First-principles data

At the r²SCAN level, MgZn2Rh3O8 [R-3m] shows an atomic volume of 10.8 Å^3/atom.